Simulation summary

According to DFT-PBE, Pt [No. 225] (-1.5% biaxial strain parallel to (001)) has an in-plane ρ$_{0}$ × λ (⊥ c) of 3.541 10⁻¹⁶ Ω m², a ρλ product along [001] of 3.648 10⁻¹⁶ Ω m², a strain energy per atom of 4.323 meV atom⁻¹ and an average of the two in-plane principal stresses (tension taken as positive) of -3.587 GPa. At the DFT-r2SCAN level, Al [No. 225] (+1.6% biaxial strain parallel to (111)) shows an in-plane ρ$_{0}$ × λ (⊥ c) of 5.212 10⁻¹⁶ Ω m², a ρλ product along [001] of 5.473 10⁻¹⁶ Ω m², a strain energy per atom of 4.261 meV atom⁻¹ and an average of the two in-plane principal stresses (tension taken as positive) of 2.614 GPa. According to DFT-PBEsol, epsilon-HfH$_{2}$ has an in-plane ρ$_{0}$ × λ (⊥ c) of 19.32 10⁻¹⁶ Ω m², a ρλ product along [001] of 17.85 10⁻¹⁶ Ω m², a Poisson's ratio (Voigt–Reuss–Hill average) of 0.394, a polycrystalline longitudinal sound velocity of 4.140 km/s, a transverse elastic wave velocity in the polycrystal of 1.731 km/s and an elastic-constant Debye temperature T$_{D}$ of 286.0 K. At the DFT-PBEsol level, fcc NbH$_{2}$ (ε_[001] = +1.2%, uniaxial) shows an in-plane ρ$_{0}$ × λ (⊥ c) of 8.346 10⁻¹⁶ Ω m², a ρλ product along [001] of 7.650 10⁻¹⁶ Ω m², a strain energy per atom of 0.649 meV atom⁻¹ and a tension-positive uniaxial stress of 2.274 GPa. According to DFT-r2SCAN, rock-salt HfN [Fm-3m] (+3% uniaxial strain along [001], other dimensions held) has an in-plane ρ$_{0}$ × λ (⊥ c) of 6.580 10⁻¹⁶ Ω m², a ρλ product along [001] of 7.086 10⁻¹⁶ Ω m², a strain energy per atom of 17.42 meV atom⁻¹ and a tension-positive uniaxial stress of 15.25 GPa. According to DFT-r2SCAN, TaNbMo [No. 156] has an in-plane ρ$_{0}$ × λ (⊥ c) of 6.045 10⁻¹⁶ Ω m², a ρλ product along [001] of 6.472 10⁻¹⁶ Ω m², a Poisson's ratio (Voigt–Reuss–Hill average) of 0.371, a polycrystalline longitudinal sound velocity of 4.911 km/s, a transverse elastic wave velocity in the polycrystal of 2.223 km/s and an elastic-constant Debye temperature T$_{D}$ of 289.4 K. At the DFT-PBEsol level, AlB2-type ScB$_{2}$ (pressurized to 6 GPa) shows an in-plane ρ$_{0}$ × λ (⊥ c) of 8.937 10⁻¹⁶ Ω m² and a ρλ product along [001] of 10.84 10⁻¹⁶ Ω m². According to DFT-PBEsol, TiRhCoAl [No. 99] has an in-plane ρ$_{0}$ × λ (⊥ c) of 11.21 10⁻¹⁶ Ω m², a ρλ product along [001] of 36.88 10⁻¹⁶ Ω m², a Poisson's ratio (Voigt–Reuss–Hill average) of 0.338, a polycrystalline longitudinal sound velocity of 6.292 km/s, a transverse elastic wave velocity in the polycrystal of 3.114 km/s and an elastic-constant Debye temperature T$_{D}$ of 443.0 K.